Calculated properties

crystal	space group	functional	result
Cu-Au-Al compound Cu₆AuAl₂	#2	r²SCAN	Im ε_inter at ħω = 3 eV 11; Im ε_inter at ħω = 5 eV 6.2
Sc-Cu-Au-Al compound ScCuAuAl	#216	r²SCAN	incompressibility 125 GPa
rubidium rhodium silver hydride Rb₂RhAgH₆	#164	r²SCAN	E_hull 7 meV/atom; cohesion energy 2.68 eV per atom; ρ_calc 3.93 g/cm3
sodium beryllium zinc arsenide NaBeZnAs₂	#12	r²SCAN	hole effective mass along b 0.10 m₀; effective hole mass along a direction tilted 3° from the c axis 0.42 m₀; hole eff. mass (3° from bc-plane normal) 4.4 m₀
ordered Ga₀.₅Al₀.₅	#2	r²SCAN	reflectance at 450 nm 93 %; reflectance at 550 nm 93 %; reflectance at 633 nm 93 %; reflectance at 650 nm 93 %
Ba-Sr-Pd-Au compound BaSrPdAu	#38	r²SCAN	color coordinate L* 72; CIELAB a* 5; CIELAB yellow-blue coordinate b* -3; C* (CIELAB color) 6
actinium bismuth iridium oxide Ac₂BiIrO₈	#2	r²SCAN	Curie–Weiss θ -29 K
C₉H₁₃N₃O₅	#4	r2SCAN+rVV10	electron band mass 15.00 m₀